crystal	space group	case	theory	result
Au₃HfNaTe₄	P4̄3m, #215	+3.6% (001) biaxial strain	PET-MAD-S 1.6+D3(BJ) (machine-learned potential)	cell volume per atom 31.0 Å³ per atom
CrNbW	P4̄m2, #115	-	PET-OMat-S (machine-learned potential)	heat of formation 0.07 eV atom⁻¹
CuMoO4	Cmcm	+2.4% uniaxial strain along [100]	HSE03	theoretical band gap 3.13 eV
LiSmPd2P2	P-3m1	+2.4% uniaxial strain along [1-100]	CHGNet 0.3.0 (machine-learned potential)	strain energy E_s 1.809 meV/atom; uniaxial stress (tension positive) 1.461 GPa